Simulation summary

At the GGA-PBEsol level, YRuPt (space group No. 74) shows a ΔEf of -0.71 eV atom⁻¹.
At the GGA-PBEsol level, Rb2AsGeH (space group No. 11) shows a ΔEf of -0.29 eV atom⁻¹.
According to TM, TiAgF6 (space group P-1) (remark: doubtful: it includes the strain energy of another functional's geometry) has a ΔEf of -2.56 eV atom⁻¹.
At the DFT-LDA level, Ge3Si2C3 (space group No. 42) (remark: doubtful: it includes the strain energy of another functional's geometry) shows a ΔEf of 0.32 eV atom⁻¹.
At the MS-B86bl level, CaPt2AlSi (space group No. 129) shows a ΔEf of -1.00 eV atom⁻¹.
At the DFT-LDA level, Ni2CuAuSe8 (space group No. 12) (remark: doubtful: it includes the strain energy of another functional's geometry) shows a ΔEf of -0.16 eV atom⁻¹.
At the SevenNet-l3i5 (machine-learned potential) level, Sc2S (space group No. 186) shows a ΔEf of -1.20 eV atom⁻¹.
At the HSE level, V3Hf4Ga (space group Pmmm) (remark: doubtful: it includes the strain energy of another functional's geometry) shows a ΔEf of -0.29 eV atom⁻¹.
According to r2SCAN+D3(BJ), Sc2GeCl2 (space group R-3m) has a ΔEf of -1.79 eV atom⁻¹.
According to r2SCAN+rVV10, Cs2Ge2Se5 (space group P21/c) has a ΔEf of -0.83 eV atom⁻¹.
According to SevenNet-l3i5 (machine-learned potential), Sc5RhZn4 (space group No. 123) has a ΔEf of -0.52 eV atom⁻¹.
At the GGA-PBEsol level, CaCu2Zn3O6 (space group No. 157) shows a ΔEf of -1.32 eV atom⁻¹.